Q: What does GGA-PBEsol give for a (101)-oriented surface of MgCu2SiTe4 in I-42m?
A: The surface energy is 0.41 J/m2.

Task: estimate the r²SCAN+rVV10 result for a (10-1)-oriented surface of AgCuCa3 in P2_1/m.
Answer: surface energy 0.73 J/m2

Task: estimate the r²SCAN+rVV10 result for a (331)-oriented surface of ordered Hf0.5Zr0.5Tc in Fm-3m.
Answer: surface energy 2.90 J/m2

Task: estimate the r²SCAN result for a (112)-oriented surface of Pt4Ni3Ta in I4/mmm.
Answer: surface energy 2.20 J/m2